When the gas-phase DEA reaction SeCl(NH<sub>2</sub>) + e⁻ → Se(NH<sub>2</sub>) + Cl⁻ is calculated with CCSD(T)//ωB97X-D3(BJ) (remark: not checked against measurements), the thermochemical threshold E<sub>th</sub>(0 K) is -0.98 eV.

When the gas-phase dissociative ionization e⁻ + CuH(acac) → CuH + acac⁺ (rearranged) + 2 e⁻ (acac: acetylacetonato) is calculated with r²SCAN-D4//ωB97X-D3(BJ) (remark: not checked against measurements), the thermochemical threshold E<sub>th</sub>(0 K) is 11.35 eV.

We ran B2GP-PLYP-D3(BJ)//ωB97X-D3(BJ) on the gas-phase dissociative ionization e⁻ + ZrCpH → ZrCp + H⁺ + 2 e⁻ (remark: not checked against measurements; a ground state's spin is unsure) and found that its thermochemical threshold E<sub>th</sub>(0 K) is 16.82 eV.

When electron-impact ion-pair formation from gas-phase MnCl<sub>2</sub> giving MnCl⁺ and Cl⁻ is calculated with B2GP-PLYP-D3(BJ)//ωB97X-D3(BJ) (remark: not checked against measurements), the thermochemical threshold E<sub>th</sub>(0 K) is 8.81 eV.

When the gas-phase DEA reaction CoCl(CO) + e⁻ → Co(CO) + Cl⁻ is calculated with B2GP-PLYP-D3(BJ)//ωB97X-D3(BJ) (remark: not checked against measurements), the thermochemical threshold E<sub>th</sub>(0 K) is 1.40 eV.

When dissociative attachment (e + Rh(OH) → OH⁻ + Rh, gas phase) is calculated with ωB97M-V//ωB97X-D3(BJ) (remark: not checked against measurements; a ground state's spin is unsure; an atom's spin-orbit lowering may be too small), the thermochemical threshold E<sub>th</sub>(0 K) is 1.51 eV.

We ran ωB97M-V//ωB97X-D3(BJ) on the gas-phase dissociative ionization e⁻ + nPrCOOH → CH3CH2CH2CO2 + H⁺ + 2 e⁻ (parent molecule: butyric acid) and found that its thermochemical threshold E<sub>th</sub>(0 K) is 18.14 eV.

We ran r²SCAN-D4//ωB97X-D3(BJ) on the gas-phase dissociative electron attachment e⁻ + ReO3Me → ReO2Me⁻ + O (remark: not checked against measurements) and found that its thermochemical threshold E<sub>th</sub>(0 K) is 4.94 eV.

We ran ωB97M-V//ωB97X-D3(BJ) on dissociative electron ionisation of an isolated CHCl<sub>3</sub> molecule giving neutral CHCl<sub>2</sub>, Cl⁺ and 2 outgoing electrons and found that its thermochemical threshold E<sub>th</sub>(0 K) is 16.15 eV.

We ran ωB97M-V//ωB97X-D3(BJ) on the gas-phase dissociative electron attachment e⁻ + In(OiPr) → In + OiPr⁻ (remark: not checked against measurements) and found that its thermochemical threshold E<sub>th</sub>(0 K) is 1.72 eV.

When the gas-phase dissociative ionization e⁻ + VO(OiPr)2 → V(OiPr)2⁺ + O + 2 e⁻ is calculated with B2GP-PLYP-D3(BJ)//ωB97X-D3(BJ) (remark: not checked against measurements), the thermochemical threshold E<sub>th</sub>(0 K) is 13.12 eV.

We ran ωB97M-V//ωB97X-D3(BJ) on the gas-phase dissociative electron attachment e⁻ + Co(CO)(NO)(SMe2) → Co(CO)(NO)⁻ + Me2S (remark: not checked against measurements; spin-contaminated) and found that its thermochemical threshold E<sub>th</sub>(0 K) is -0.34 eV.

When electron-impact ion-pair formation from gas-phase MnOCl<sub>2</sub> giving MnCl<sub>2</sub>⁺ and O⁻ is calculated with PBE0-D3(BJ)//ωB97X-D3(BJ) (remark: not checked against measurements), the thermochemical threshold E<sub>th</sub>(0 K) is 11.52 eV.

When the gas-phase dissociative electron attachment e⁻ + MoCl3(NEt2) → MoCl3⁻ + NEt2 is calculated with PBE0-D3(BJ)//ωB97X-D3(BJ) (remark: not checked against measurements), the thermochemical threshold E<sub>th</sub>(0 K) is 0.46 eV.

We ran ωB97M-V//ωB97X-D3(BJ) on the gas-phase dissociative ionization e⁻ + CH2OMe → HCHO⁺ + CH3 + 2 e⁻ (parent molecule: methoxymethyl radical) (remark: not checked against measurements) and found that its thermochemical threshold E<sub>th</sub>(0 K) is 11.13 eV.

We ran r²SCAN-D4//ωB97X-D3(BJ) on dissociative electron ionisation of an isolated SnHI<sub>3</sub> molecule giving neutral SnI<sub>3</sub>, H⁺ and 2 outgoing electrons (remark: not checked against measurements) and found that its thermochemical threshold E<sub>th</sub>(0 K) is 16.10 eV.

We ran r²SCAN-D4//ωB97X-D3(BJ) on the gas-phase dissociative ionization e⁻ + CaCl → Ca + Cl⁺ + 2 e⁻ (remark: not checked against measurements) and found that its thermochemical threshold E<sub>th</sub>(0 K) is 17.61 eV.

When the gas-phase dissociative electron attachment e⁻ + POBr → PBr⁻ + O is calculated with ωB97M-V//ωB97X-D3(BJ) (remark: not checked against measurements), the thermochemical threshold E<sub>th</sub>(0 K) is 5.23 eV.

We ran PBE0-D3(BJ)//ωB97X-D3(BJ) on the gas-phase ion-pair formation e⁻ + LaCl2(NEtMe) → LaCl(NEtMe)⁺ + Cl⁻ + e⁻ (remark: not checked against measurements) and found that its thermochemical threshold E<sub>th</sub>(0 K) is 6.91 eV.

When the gas-phase ion-pair formation e⁻ + BH(OEt) → B(OEt)⁺ + H⁻ + e⁻ is calculated with PBE0-D3(BJ)//ωB97X-D3(BJ) (remark: not checked against measurements), the thermochemical threshold E<sub>th</sub>(0 K) is 10.52 eV.

We ran ωB97M-V//ωB97X-D3(BJ) on electron-impact ion-pair formation from gas-phase IrF(NH<sub>2</sub>) giving Ir(NH<sub>2</sub>)⁺ and F⁻ (remark: not checked against measurements; a ground state's spin is unsure) and found that its thermochemical threshold E<sub>th</sub>(0 K) is 9.39 eV.

When the gas-phase dissociative ionization e⁻ + RhCp(NCMe) → Rh(NCMe)⁺ (rearranged) + Cp + 2 e⁻ (NCMe: acetonitrile) is calculated with ωB97M-V//ωB97X-D3(BJ) (remark: not checked against measurements), the thermochemical threshold E<sub>th</sub>(0 K) is 9.07 eV.

We ran B2GP-PLYP-D3(BJ)//ωB97X-D3(BJ) on the F-loss channel forming BeF⁻ in DEA to gaseous BeF<sub>2</sub> (remark: not checked against measurements) and found that its thermochemical threshold E<sub>th</sub>(0 K) is 6.15 eV.

We ran PBE0-D3(BJ)//ωB97X-D3(BJ) on the gas-phase dissociative electron attachment e⁻ + Sn(OMe)4 → Sn(OMe)3⁻ + OCH3 (remark: not checked against measurements) and found that its thermochemical threshold E<sub>th</sub>(0 K) is -0.13 eV.

When the gas-phase dissociative electron attachment e⁻ + GeCl2(NCMe) → GeCl(NCMe)⁻ (as loosely held pieces) + Cl (NCMe: acetonitrile) is calculated with B2GP-PLYP-D3(BJ)//ωB97X-D3(BJ) (remark: not checked against measurements), the thermochemical threshold E<sub>th</sub>(0 K) is 2.80 eV.

When the gas-phase dissociative electron attachment e⁻ + Ta(OEt) → Ta⁻ + OEt is calculated with PBE0-D3(BJ)//ωB97X-D3(BJ) (remark: not checked against measurements; an atom's spin-orbit lowering may be too small; a structure keeps a stray imaginary mode), the thermochemical threshold E<sub>th</sub>(0 K) is 4.12 eV.

When dissociative attachment (e + Ir(NO) → NO⁻ + Ir, gas phase) is calculated with B2GP-PLYP-D3(BJ)//ωB97X-D3(BJ) (remark: not checked against measurements; includes a large, rough spin-orbit shift), the thermochemical threshold E<sub>th</sub>(0 K) is 3.34 eV.

We ran ωB97M-V//ωB97X-D3(BJ) on the gas-phase dissociative ionization e⁻ + Si(GeH3)(OMe)3 → Si(GeH3)(OMe)2⁺ + OCH3 + 2 e⁻ (remark: not checked against measurements) and found that its thermochemical threshold E<sub>th</sub>(0 K) is 10.91 eV.

When the gas-phase ion-pair formation e⁻ + Si(OMe)3(OtBu) → Si(OMe)3⁺ + OtBu⁻ + e⁻ is calculated with B2GP-PLYP-D3(BJ)//ωB97X-D3(BJ) (remark: not checked against measurements), the thermochemical threshold E<sub>th</sub>(0 K) is 9.59 eV.

We ran PBE0-D3(BJ)//ωB97X-D3(BJ) on the Br-loss channel forming SiH<sub>3</sub>⁻ in DEA to gaseous SiH<sub>3</sub>Br (remark: not checked against measurements) and found that its thermochemical threshold E<sub>th</sub>(0 K) is 2.54 eV.

When the gas-phase dissociative ionization e⁻ + IrMeF2 → IrF2⁺ + CH3 + 2 e⁻ is calculated with ωB97M-V//ωB97X-D3(BJ) (remark: not checked against measurements), the thermochemical threshold E<sub>th</sub>(0 K) is 13.05 eV.

We ran ωB97M-V//ωB97X-D3(BJ) on the gas-phase dissociative ionization e⁻ + ZrCp2Cl → ZrCp2⁺ + Cl + 2 e⁻ (remark: not checked against measurements) and found that its thermochemical threshold E<sub>th</sub>(0 K) is 10.47 eV.